DFT results

Formula & Space group & Method & Result \\
\hline
CaZnAl & C2/m & r2SCAN & intrinsic resistivity at 300 K 24.3 uOhm cm \\
AsOCl & No. 129 & RS-DDH & computed energy gap 2.74 eV \\